When ScTiAu4Al2 (P4/mmm) is calculated with r²SCAN, the unscreened Drude ħω_p is 4.76 eV, the lowest of the three principal unscreened plasma energies is 4.52 eV, the lowest bulk plasmon energy is 12.71 eV, the percentage of solar radiation absorbed by an opaque slab is 44 %, the visible light transmittance of a 10 nm film is 26 % and the hyperbolic bandwidth is 0.00 eV. We ran r²SCAN on Ni4Al3Si (R3) and found that its unscreened Drude ħω_p is 4.13 eV, its lowest of the three principal unscreened plasma energies is 4.05 eV, its lowest bulk plasmon energy is 19.70 eV, its percentage of solar radiation absorbed by an opaque slab is 48 %, its visible light transmittance of a 10 nm film is 22 % and its hyperbolic bandwidth is 0.00 eV. We ran r²SCAN on Ba2MgAu4Sn3 (P-4m2) and found that its unscreened Drude ħω_p is 4.24 eV, its lowest of the three principal unscreened plasma energies is 3.71 eV, its lowest bulk plasmon energy is 10.67 eV, its localized surface plasmon resonance quality factor −ε1/ε2 at 633 nm is 0.01, its percentage of solar radiation absorbed by an opaque slab is 42 % and its visible light transmittance of a 10 nm film is 25 %. We ran r²SCAN on La2Sn3 (P4/mbm) and found that its unscreened Drude ħω_p is 2.91 eV, its lowest of the three principal unscreened plasma energies is 2.66 eV, its lowest bulk plasmon energy is 12.39 eV, its localized surface plasmon resonance quality factor −ε1/ε2 at 633 nm is 0.03, its percentage of solar radiation absorbed by an opaque slab is 43 % and its visible light transmittance of a 10 nm film is 24 %. We ran r²SCAN on Y2ScPd2 (P4/mbm) and found that its unscreened Drude ħω_p is 2.44 eV, its lowest of the three principal unscreened plasma energies is 2.00 eV, its lowest bulk plasmon energy is 10.68 eV, its localized surface plasmon resonance quality factor −ε1/ε2 at 633 nm is 0.36, its percentage of solar radiation absorbed by an opaque slab is 41 % and its visible light transmittance of a 10 nm film is 32 %. We ran r²SCAN on NbV2W (P4/mmm) and found that its unscreened Drude ħω_p is 6.18 eV, its lowest of the three principal unscreened plasma energies is 5.11 eV, its lowest bulk plasmon energy is 11.16 eV, its percentage of solar radiation absorbed by an opaque slab is 34 %, its visible light transmittance of a 10 nm film is 17 % and its hyperbolic bandwidth is 0.00 eV. When Sc4Ag2ZnGa (R-3m) is calculated with r²SCAN, the unscreened Drude ħω_p is 4.04 eV, the lowest bulk plasmon energy is 12.70 eV, the percentage of solar radiation absorbed by an opaque slab is 49 %, the visible light transmittance of a 10 nm film is 35 %, the hyperbolic bandwidth is 0.00 eV and the mean interband ε″ (800–2500 nm) is 12. When NbVNi (Imma) is calculated with r²SCAN, the unscreened Drude ħω_p is 3.28 eV, the lowest of the three principal unscreened plasma energies is 2.86 eV, the lowest bulk plasmon energy is 9.52 eV, the localized surface plasmon resonance quality factor −ε1/ε2 at 633 nm is 0.01, the percentage of solar radiation absorbed by an opaque slab is 36 % and the visible light transmittance of a 10 nm film is 16 %. We ran r²SCAN on FeCo2AuN (P4/mmm) and found that its unscreened Drude ħω_p is 3.68 eV, its lowest of the three principal unscreened plasma energies is 3.50 eV, its lowest bulk plasmon energy is 10.69 eV, its percentage of solar radiation absorbed by an opaque slab is 47 %, its visible light transmittance of a 10 nm film is 25 % and its hyperbolic bandwidth is 0.00 eV. We ran r²SCAN on TiZnAl6 (P4/mmm) and found that its unscreened Drude ħω_p is 4.72 eV, its lowest of the three principal unscreened plasma energies is 4.53 eV, its lowest bulk plasmon energy is 16.14 eV, its localized surface plasmon resonance quality factor −ε1/ε2 at 633 nm is 0.26, its percentage of solar radiation absorbed by an opaque slab is 29 % and its visible light transmittance of a 10 nm film is 9 %. When ZrCuAu (I4mm) is calculated with r²SCAN, the unscreened Drude ħω_p is 2.86 eV, the lowest of the three principal unscreened plasma energies is 2.33 eV, the lowest bulk plasmon energy is 12.01 eV, the percentage of solar radiation absorbed by an opaque slab is 47 %, the visible light transmittance of a 10 nm film is 21 % and the hyperbolic bandwidth is 0.00 eV. When FeAl2 (Cmcm) is calculated with r²SCAN, the unscreened Drude ħω_p is 4.50 eV, the lowest of the three principal unscreened plasma energies is 3.69 eV, the lowest bulk plasmon energy is 17.86 eV, the percentage of solar radiation absorbed by an opaque slab is 48 %, the visible light transmittance of a 10 nm film is 22 % and the hyperbolic bandwidth is 0.00 eV. We ran r²SCAN on Ca2Au6Sn (P-3m1) and found that its unscreened Drude ħω_p is 5.11 eV, its lowest of the three principal unscreened plasma energies is 3.88 eV, its lowest bulk plasmon energy is 9.56 eV, its localized surface plasmon resonance quality factor −ε1/ε2 at 633 nm is 0.87, its percentage of solar radiation absorbed by an opaque slab is 30 % and its visible light transmittance of a 10 nm film is 28 %. We ran r²SCAN on Nb6CS2 (P2_1/c) and found that its unscreened Drude ħω_p is 2.52 eV, its lowest of the three principal unscreened plasma energies is 2.24 eV, its lowest bulk plasmon energy is 21.90 eV, its localized surface plasmon resonance quality factor −ε1/ε2 at 633 nm is 0.01, its percentage of solar radiation absorbed by an opaque slab is 39 % and its visible light transmittance of a 10 nm film is 18 %. When La2Pt4CuGa3 (P-4m2) is calculated with r²SCAN, the unscreened Drude ħω_p is 3.90 eV, the lowest of the three principal unscreened plasma energies is 3.01 eV, the lowest bulk plasmon energy is 13.21 eV, the localized surface plasmon resonance quality factor −ε1/ε2 at 633 nm is 0.42, the percentage of solar radiation absorbed by an opaque slab is 40 % and the visible light transmittance of a 10 nm film is 33 %. We ran r²SCAN on LiNi2Si (Fm-3m) and found that its unscreened Drude ħω_p is 6.99 eV, its lowest bulk plasmon energy is 19.03 eV, its localized surface plasmon resonance quality factor −ε1/ε2 at 633 nm is 0.41, its percentage of solar radiation absorbed by an opaque slab is 36 %, its visible light transmittance of a 10 nm film is 41 % and its mean interband ε″ (800–2500 nm) is 8.1. We ran r²SCAN on A15 Nb3In and found that its unscreened Drude ħω_p is 4.07 eV, its lowest bulk plasmon energy is 19.58 eV, its localized surface plasmon resonance quality factor −ε1/ε2 at 633 nm is 0.22, its percentage of solar radiation absorbed by an opaque slab is 37 %, its visible light transmittance of a 10 nm film is 19 % and its mean interband ε″ (800–2500 nm) is 42. When VNi6Al (P4/mmm) is calculated with r²SCAN, the unscreened Drude ħω_p is 2.01 eV, the lowest bulk plasmon energy is 12.91 eV, the localized surface plasmon resonance quality factor −ε1/ε2 at 633 nm is 0.35, the percentage of solar radiation absorbed by an opaque slab is 32 %, the visible light transmittance of a 10 nm film is 12 % and the hyperbolic bandwidth is 0.00 eV. When Ti2FeAl (P4/mmm) is calculated with r²SCAN, the unscreened Drude ħω_p is 3.47 eV, the lowest of the three principal unscreened plasma energies is 2.64 eV, the lowest bulk plasmon energy is 16.57 eV, the percentage of solar radiation absorbed by an opaque slab is 44 %, the visible light transmittance of a 10 nm film is 18 % and the hyperbolic bandwidth is 0.00 eV. We ran r²SCAN on BaIr2Cu (R3m) and found that its unscreened Drude ħω_p is 4.39 eV, its lowest of the three principal unscreened plasma energies is 1.43 eV, its lowest bulk plasmon energy is 9.70 eV, its percentage of solar radiation absorbed by an opaque slab is 52 %, its visible light transmittance of a 10 nm film is 33 % and its hyperbolic bandwidth is 0.47 eV. We ran r²SCAN on HfMn (Pm-3m) and found that its unscreened Drude ħω_p is 6.25 eV, its lowest bulk plasmon energy is 17.60 eV, its localized surface plasmon resonance quality factor −ε1/ε2 at 633 nm is 0.09, its percentage of solar radiation absorbed by an opaque slab is 42 %, its visible light transmittance of a 10 nm film is 50 % and its mean interband ε″ (800–2500 nm) is 13. When Pd2AgAl3 (P4/mmm) is calculated with r²SCAN, the unscreened Drude ħω_p is 7.53 eV, the lowest of the three principal unscreened plasma energies is 7.17 eV, the lowest bulk plasmon energy is 16.80 eV, the localized surface plasmon resonance quality factor −ε1/ε2 at 633 nm is 0.03, the percentage of solar radiation absorbed by an opaque slab is 31 % and the visible light transmittance of a 10 nm film is 31 %. When SrCuGe2 (Cmcm) is calculated with r²SCAN, the unscreened Drude ħω_p is 4.75 eV, the lowest of the three principal unscreened plasma energies is 2.78 eV, the lowest bulk plasmon energy is 13.32 eV, the percentage of solar radiation absorbed by an opaque slab is 44 %, the visible light transmittance of a 10 nm film is 38 % and the hyperbolic bandwidth is 0.00 eV. We ran r²SCAN on TiNi4Al3 (P4/mmm) and found that its unscreened Drude ħω_p is 4.99 eV, its lowest of the three principal unscreened plasma energies is 4.81 eV, its lowest bulk plasmon energy is 17.39 eV, its percentage of solar radiation absorbed by an opaque slab is 46 %, its visible light transmittance of a 10 nm film is 24 % and its hyperbolic bandwidth is 0.00 eV.